With DFT (PBEsol), we obtain for V2AlZn5 in C222, no. 21 (remark: doubtful: the cell and its end members may not have kept one structure) an enthalpy of mixing ΔH_mix from the I4/mmm end members VAl3 and VZn3 of 23.50 meV per atom.